Computed values

| Crystal | Functional | Remark | Sn-I distance to the leaving ligand in the reactant [Å] | Total Wiberg-Mayer bond order to the leaving ligand | Relaxed force constant of the bond that breaks [N/m] | Bader charge on the leaving ligand in the reactant [e] | Electronic dissociation energy to unrelaxed fragments [kJ/mol] |
|---|---|---|---|---|---|---|---|
| gas-phase reaction SnI → Sn + I | PBE0-D3(BJ) | spin-orbit coupling is treated only roughly | 2.717 | 1.22 | 139 | -0.47 | 303 |